{"compound": "GeH₄ adsorbed on the clean NiSi(010) surface, indexed in the Pnma setting with b shortest", "system": "intact molecule, surface coverage 0.89 nm^-2", "method": "RPBE", "remark": "partly dissociated, with a bond stretched by over 18%; the thin slab distorts; the surface is metastable, as it has a lower form; at best metastable, as a reacted form is lower in r2SCAN+rVV10", "d_min(Ge_ads-Ni_surf) [angstrom]": 2.40}